Simulation summary

formula  space group  method  result
BaSe2Zn  Pmc2_1  r²SCAN+rVV10  electron mass parallel to the a-axis 0.17 m_0; me* along c 0.41 m_0; me*[010] 1.1 m_0
Rh3CuGa4  I4/mmm  r2SCAN meta-GGA  unscreened plasma frequency 3.97 eV; Fermi-surface rms average of vF 5.33 ×10⁵ m/s; product of electrical resistivity ρ and carrier mean free path λ 19.1 ×10⁻¹⁶ Ω m²; min. plasma freq. 3.44 eV; maximum plasma frequency 4.22 eV; resistivity scaling figure of merit ρλ for the best axis 17.0 ×10⁻¹⁶ Ω m²